- CH3CH(CH3)CH3 on the Al-terminated (10-11) surface of Ni2Al3: optB88-vdW//rev-vdW-DF2 (remark: the same calculation in rev-vdW-DF2 missed its lab check on binding energies) harmonic Gibbs free energy of adsorption at 10 Pa and 200 °C 0.61 eV, harmonic Gibbs free energy of adsorption at 10 Pa and 300 °C 0.83 eV, harmonic Gibbs free energy of adsorption at 10 Pa and 400 °C 1.04 eV
- Al(C2H5)2(acetylacetonate) adsorbed on Al-terminated NiAl(100), acac: acetylacetonate: r²SCAN+rVV10//rev-vdW-DF2 (remark: the same calculation in rev-vdW-DF2 missed its lab check on binding energies) harmonic Gibbs free energy of adsorption at 10 Pa and 200 °C -1.98 eV, harmonic Gibbs free energy of adsorption at 10 Pa and 300 °C -1.65 eV, harmonic Gibbs free energy of adsorption at 10 Pa and 400 °C -1.32 eV